Computed values

| Crystal | Symmetry | Case | Method | Remark | Result | experimental value |
|---|---|---|---|---|---|---|
| tetragonal Al$_{4}$AuSc$_{5}$ | P4/mmm, tetragonal | - | LDA | - | density of states within about 0.4 eV of the Fermi level 0.717 states/eV per atom | - |
| NbAu2 | P6/mmm | - | r²SCAN | - | density of states within about 0.4 eV of the Fermi level 0.334 states/eV per atom | - |
| tetragonal Pt$_{3}$RhSi$_{4}$Sr$_{2}$ | P$\bar{4}$m2, tetragonal | neutral missing Pt atom ($\mathrm{v_{Pt}}$) (4-fold site), 30 atoms per supercell | HSE | - | density of states within about 0.4 eV of the Fermi level 0.372 states/eV per atom | - |
| tetragonal BCaFe | P4/nmm, tetragonal | neutral Ca interstitial ($\mathrm{Ca_{i}}$), 24 atoms per supercell | r²SCAN | - | density of states within about 0.4 eV of the Fermi level 0.540 states/eV per atom; spin polarisation near the Fermi level -35.12 %; net spin moment of the cell 6.696 μB; largest spin moment on one atom 1.091 μB | - |
| cubic FeGa$_{3}$Sc | Pm$\bar{3}$m, cubic | - | GGA-PBEsol | - | density of states within about 0.4 eV of the Fermi level 0.506 states/eV per atom; spin polarisation near the Fermi level -7.58 %; largest spin moment on one atom 0.345 μB | - |
| tetragonal Co$_{2}$PSiY | I4mm, tetragonal | - | LDA | - | density of states within about 0.4 eV of the Fermi level 0.694 states/eV per atom; spin polarisation near the Fermi level 6.54 %; largest spin moment on one atom 0.190 μB | - |
| NiAs-type NiPo | - | Au substituting for Ni ($\mathrm{Au_{Ni}}$), site fraction 1/16 | r²SCAN+rVV10 | - | density of states within about 0.4 eV of the Fermi level 0.614 states/eV per atom | - |
| orthorhombic As$_{4}$La$_{2}$Ni$_{3}$Ru | C222, orthorhombic | Ga substituting for As ($\mathrm{Ga_{As}}$) (site 2 of 3), site fraction 1/12 | BEEF-vdW | - | density of states within about 0.4 eV of the Fermi level 0.609 states/eV per atom | - |
| CaMg2Pt | Pnma | neutral Ca-on-Pt antisite, 32-atom cell | GGA-PBEsol | - | density of states within about 0.4 eV of the Fermi level 0.512 states/eV per atom | - |
| rhombohedral C$_{5}$HfTa$_{2}$V$_{2}$ | R3m, rhombohedral | Si substituting for C ($\mathrm{Si_{C}}$) (next to 3 Hf and 3 Ta), site fraction 1/20 | GGA-PBEsol | - | density of states within about 0.4 eV of the Fermi level 0.366 states/eV per atom | - |
| rhombohedral CaHf$_{4}$S$_{8}$ | R$\bar{3}$m, rhombohedral | Zr substituting for Hf ($\mathrm{Zr_{Hf}}$) (site 1 of 2), site fraction 1/8 | r²SCAN | - | density of states within about 0.4 eV of the Fermi level 0.318 states/eV per atom | - |
| tetragonal AgBa$_{2}$Sn$_{4}$Zn$_{3}$ | P$\bar{4}$m2, tetragonal | neutral Ba interstitial ($\mathrm{Ba_{i}}$), 30 atoms per supercell | HSE12s | - | density of states within about 0.4 eV of the Fermi level 0.267 states/eV per atom | - |
| orthorhombic Ni$_{5}$V$_{3}$ | Pbam, orthorhombic | Nb substituting for vanadium ($\mathrm{Nb_{V}}$) (next to 8 Ni and 4 V), site fraction 1/12 | r²SCAN | - | density of states within about 0.4 eV of the Fermi level 0.979 states/eV per atom | - |
| tetragonal Au$_{8}$CaNb$_{23}$ | I$\bar{4}$m2, tetragonal | - | r²SCAN+SOC | - | density of states within about 0.4 eV of the Fermi level 1.040 states/eV per atom | - |
| hexagonal Ir$_{6}$TaW | P$\bar{6}$m2, hexagonal | neutral H interstitial defect ($\mathrm{H_{i}}$), 24 atoms per supercell | r²SCAN | - | density of states within about 0.4 eV of the Fermi level 0.433 states/eV per atom | - |
| hexagonal GaHfNi | P$\bar{6}$2m, hexagonal | - | LDA | - | density of states within about 0.4 eV of the Fermi level 0.419 states/eV per atom | - |
| monoclinic Sc$_{6}$SeTe$_{2}$ | C2/m, monoclinic | neutral Se interstitial ($\mathrm{Se_{i}}$), 27 atoms per supercell | r²SCAN+SOC | - | density of states within about 0.4 eV of the Fermi level 0.721 states/eV per atom | - |
| tetragonal Al$_{9}$NbTi$_{2}$ | I4/mmm, tetragonal | Sc substituting for Ti ($\mathrm{Sc_{Ti}}$), site fraction 1/8 | r²SCAN+SOC | - | density of states within about 0.4 eV of the Fermi level 0.349 states/eV per atom | - |
| MgInBi | Pnma | neutral Bi-on-In antisite, 24-atom cell | r²SCAN+SOC | - | density of states within about 0.4 eV of the Fermi level 0.307 states/eV per atom | - |
| C15 NbCr2 | Fd-3m | Cd substituting for Cr, 1 in 16 | r²SCAN | - | density of states within about 0.4 eV of the Fermi level 0.892 states/eV per atom | - |
| hexagonal FeNi | P6$_{3}$/mmc, hexagonal | - | GGA-PBEsol | - | density of states within about 0.4 eV of the Fermi level 1.117 states/eV per atom; spin polarisation near the Fermi level -33.96 %; largest spin moment on one atom 2.436 μB | Fe0.5Ni0.5 (alloy, Fm-3m): ordered moment 2.54 μB (single crystal, for Fe, 300 K, disordered, neutron scattering) |
| monoclinic Au$_{4}$In | C2/m, monoclinic | neutral missing In atom ($\mathrm{v_{In}}$), 30 atoms per supercell | r²SCAN | - | density of states within about 0.4 eV of the Fermi level 0.308 states/eV per atom | - |
| tetragonal CoFe$_{2}$NSn | P4/mmm, tetragonal | - | GGA-PBEsol | - | density of states within about 0.4 eV of the Fermi level 0.910 states/eV per atom; spin polarisation near the Fermi level -16.98 %; largest spin moment on one atom 1.410 μB | - |
| tetragonal AlFeRu$_{2}$ | P4/mmm, tetragonal | Hg substituting for Al ($\mathrm{Hg_{Al}}$), site fraction 1/8 | r²SCAN | - | density of states within about 0.4 eV of the Fermi level 0.666 states/eV per atom; spin polarisation near the Fermi level 13.15 %; net spin moment of the cell 26.41 μB; largest spin moment on one atom 2.977 μB | - |
| monoclinic CoGe$_{2}$ScZr | C2/m, monoclinic | neutral Zr interstitial ($\mathrm{Zr_{i}}$), 30 atoms per supercell | vdW-DF-C09 | - | density of states within about 0.4 eV of the Fermi level 0.591 states/eV per atom | - |
| Ba8Au2P | C2/m | - | r²SCAN+D3(BJ)-ATM | - | density of states within about 0.4 eV of the Fermi level 1.078 states/eV per atom | - |
| tetragonal ordered Zr$_{0.75}$Ti$_{0.25}$PtPd$_{2}$ | I4/mmm, tetragonal | - | MS-B86bl | doubtful: the average over energy may be far from the value at the Fermi level itself, and can even change the other way | density of states within about 0.4 eV of the Fermi level 0.438 states/eV per atom | - |
| trigonal Mo$_{4}$Nb$_{3}$W$_{2}$ | P$\bar{3}$m1, trigonal | - | r²SCAN | - | density of states within about 0.4 eV of the Fermi level 0.499 states/eV per atom | - |
| tetragonal Al$_{4}$GePt$_{3}$Sr$_{2}$ | P$\bar{4}$m2, tetragonal | - | GGA-PBEsol | - | density of states within about 0.4 eV of the Fermi level 0.485 states/eV per atom | - |
| Cu3P | P63cm | - | HSE | - | density of states within about 0.4 eV of the Fermi level 0.083 states/eV per atom | - |
| cubic Cu$_{4}$PdYb | F$\bar{4}$3m, cubic | - | HISS | - | density of states within about 0.4 eV of the Fermi level 0.225 states/eV per atom | - |
| tetragonal Mg$_{2}$Sn$_{5}$ | P4/mbm, tetragonal | Pb substituting for Sn ($\mathrm{Pb_{Sn}}$) (site 1 of 2), 10% Pb doping | optB88-vdW | doubtful | density of states within about 0.4 eV of the Fermi level 0.463 states/eV per atom | - |